Simulation summary

Al₃PAsSb in P3m1
functional: PBE0
average volume per atom: 24 Å³/atom

Mg2CuInS4 in I-42m
functional: r²SCAN+D3(BJ)-ATM
mean clamped-ion dielectric constant: 5.418
zero-frequency electronic refractive index (directional average): 2.328